r²SCAN+SOC run on TiPd4 [I4/m], (001) surface, 5.8 Å film finished: work function = 4.4 eV
r2SCAN meta-GGA run on V4Rh5 [I4/mmm] finished: N(E) within ~0.2 eV of EF = 1.150 states/eV per atom
MACE-MPA-0 (machine-learned potential) run on Hf5Te4Se4 [C2/m] finished: isotropic shear modulus μ (Hill approximation) = 29.58 GPa, E_VRH = 74.22 GPa, highest phonon frequency at q = 0 for the cell used in the calculation = 179.1 1/cm, mixing energy relative to Hf5Te8 and Hf5Se8 in the C2/m structure = 18.15 meV/atom, Poisson's ratio (Voigt–Reuss–Hill average) = 0.255, isotropic aggregate VP = 3.275 km s⁻¹
optB88-vdW run on Ti2TaAl3 [Cmmm, orthorhombic] finished: N(E) within ~0.2 eV of EF = 0.661 states/eV per atom
r²SCAN+D3(BJ) run on TeO3 [C2/m, monoclinic] finished: direction-averaged hole mass mh (harmonic mean) = 2.859 m0
SOGGA run on Sc4Co3Zn [P4/mmm, tetragonal], indium substitutional on zinc, 1 in 4 finished: N(E) within ~0.4 eV of EF = 0.614 states/eV per atom, spin polarisation in the vicinity of the Fermi level = 6.94 %, M_tot per cell = 3.092 Bohr magnetons, highest spin moment of any atom = 0.568 Bohr magnetons
DFT (PBEsol) run on Ti2FeIr [Fm-3m, cubic], ruthenium substitutional on iron, 1 in 8 finished: N(E) within ~0.4 eV of EF = 0.690 states/eV per atom, spin polarisation in the vicinity of the Fermi level = 40.21 %, M_tot per cell = 5.929 Bohr magnetons, highest spin moment of any atom = 1.327 Bohr magnetons
r2SCAN meta-GGA run on ordered Ge1.5Si5.5C [P1, triclinic], phosphorus substitutional on carbon (next to 4 Si), 1 in 4 finished: N(E) within ~0.4 eV of EF = 0.122 states/eV per atom
PBEsol+DMFT run on SnCuCr4Se8 [I-4m2, tetragonal] finished: maximum long-time d-shell magnetic moment in the paramagnetic phase = 3.290 Bohr magnetons, largest instantaneous d-shell magnetic moment = 3.513 Bohr magnetons
HSE06 hybrid DFT run on MnPt3Ni8 [P2/m, monoclinic] finished: N(E) within ~0.4 eV of EF = 0.316 states/eV per atom, spin polarisation in the vicinity of the Fermi level = -40.76 %, highest spin moment of any atom = 4.101 Bohr magnetons
r²SCAN+rVV10 run on Cu2SnCl6 [R3], sheet, 2 layers (remark: doubtful) finished: ionization energy = 6.0 eV
HSE12s run on LiCaBi [Pnma, orthorhombic], (100) face, 3.8 Å film finished: theoretical minimum vertical band gap = 1.310 eV